DFT-r2SCAN predicts that Ge2HfO8Sn(010) surface (#44) (9.9 Å film) has an ionization energy of 7.4 eV.